First-principles data

an orthorhombic AsBa$_{2}$BiHg(100) slab [Cmc2$_{1}$, orthorhombic] (9.5 Å thick layer) was studied in DFT (PBEsol), where its ionization potential equals 3.3 eV.
Within hybrid DFT (HSE06), cubic ordered Ta$_{0.5}$Nb$_{0.5}$W [Fm$\bar{3}$m, cubic] is found to have a density of states within about 0.2 eV of the Fermi level of 0.649 states/eV per atom and a mean Fermi velocity of 7.515 10⁵ m/s.
As measured, O2V (P21/c) has a work function of 4.81 eV. Within DFT (PBEsol), a rutile O$_{2}$V(110) slab (12.8 Å thick layer) is found to have a work function of 5.4 eV.
A freestanding sheet of orthorhombic MgO$_{2}$Sn [Pmm2, orthorhombic] (layer count 1) was studied in rVV10, where its formation energy equals -1.9 eV/atom.
Within DFT (PBEsol), an orthorhombic CoNiSi(001) slab [Pnma, orthorhombic] (7.0 Å thick layer) is found to have a surface energy of 2.5 J/m2.
Within HSE06+D3, trigonal F$_{2}$O$_{6}$P$_{2}$Ti [P$\bar{3}$, trigonal] is found to have a calculated band gap of 4.6 eV.
Within optPBE-vdW, orthorhombic BaBi$_{2}$O$_{6}$ [Fddd, orthorhombic] is found to have an electron effective mass of 0.43 m_e.
Within PET-MAD-S 1.6 (machine-learned potential), a neutral vacancy on the aluminum sublattice (V$_{Al}$) (next to 6 Al, 2 Pd and 6 Ru) in orthorhombic Al$_{4}$PdRu$_{3}$ [Pmmm, orthorhombic] (32-atom supercell, elemental reference states) is found to have a formation energy of 4.3 eV.
a cubic GePtRh(110) slab [F$\bar{4}$3m, cubic] (6.1 Å thick layer) was studied in DFT (PBEsol), where its surface energy equals 1.8 J/m2.
A neutral Cs-on-K antisite (next to 3 Bi, 3 Cs and 3 Rb) in CsRb3K2Bi2 [P3m1] (32-atom cell) was studied in hybrid DFT (HSE06), where its mean outward shift of the defect site's first shell of neighbours equals 0.049 Å and its largest shift of a host atom equals 0.105 Å.
Within DFT (PBEsol), a neutral vacancy on the nitrogen sublattice (V$_{N}$) (site 1 of 7) in monoclinic CMo$_{4}$N$_{7}$Zr$_{4}$ [Pm, monoclinic] (32 atoms per supercell) is found to have a density of states within about 0.4 eV of the Fermi level of 0.422 states/eV per atom.
Within hybrid DFT (HSE06), tellurium substituting for sulfur (Te$_{S}$) in rhombohedral CsS$_{2}$Yb [R$\bar{3}$m, rhombohedral] (substituted fraction x = 1/14) (remark: 4f levels left out) is found to have a calculated widest gap near the Fermi level of 2.850 eV and a calculated gap between filled and empty levels of 2.850 eV.
The (10-11) surface of AlP3 [R-3m] (10.2 Å film) was studied in rev-vdW-DF2, where its ionization potential equals 4.8 eV.
Within DFT (r2SCAN), a tetragonal Au$_{3}$Ca$_{2}$Sr(110) slab [P4/mmm, tetragonal] (10.3 Å thick layer) is found to have a calculated band gap of 0.0 eV.
Within HLE17, a freestanding sheet of rhombohedral At$_{2}$Pb [R$\bar{3}$m, rhombohedral] (2L) is found to have a calculated band gap of 2.6 eV.
Within DFT (r2SCAN), a trigonal BiBr$_{6}$CdCs(11$\bar{2}$0) slab [P312, trigonal] (3.6 Å thick layer) is found to have an ionization potential of 6.7 eV.
monoclinic CGe$_{10}$Si [Cm, monoclinic] was studied in AM05, where its density of states within about 0.4 eV of the Fermi level equals 0.089 states/eV per atom.
A freestanding sheet of monoclinic Hf$_{3}$PtS$_{4}$Te$_{4}$ [P2/m, monoclinic] (layer count 1) was studied in r2SCAN+D3(BJ)-ATM, where its density of states within about 0.2 eV of the Fermi level equals 0.278 states/eV per atom.
tetragonal Ag$_{2}$Br$_{4}$Hg [I$\bar{4}$, tetragonal] was studied in SCAN+rVV10, where its hole mass (harmonic mean over directions) equals 0.688 m_e.
Within MS1, a hexagonal AlC$_{2}$Nb$_{4}$Si(11$\bar{2}$0) slab [P$\bar{6}$m2, hexagonal] (7.8 Å thick layer) (remark: doubtful: it includes the strain energy of another functional's geometry) is found to have a surface energy of 2.6 J/m2.
Na2CdSiSe4 [I-42m] was studied in r2SCAN+rVV10 (remark: doubtful), where its electron effective mass equals 0.22 m_e.
Within DFT (PBEsol), a neutral lanthanum interstitial (La$_{i}$) in tetragonal BaCa$_{2}$CuLa [P4/mmm, tetragonal] (30 atoms per supercell) is found to have a largest shift of a host atom of 2.011 Å.
Within HISS, an orthorhombic GeLa(100) slab [Cmcm, orthorhombic] (6.8 Å thick layer) is found to have a work function of 3.5 eV.
Within MACE-MPA-0 (machine-learned potential), a neutral Se vacancy (next to 2 Cr, 1 Ga and 1 Zn) in Zn2Cr3GaSe8 [R-3m] (28-atom cell, from the pure elements) (remark: not the ground state) is found to have a formation energy of 2.1 eV.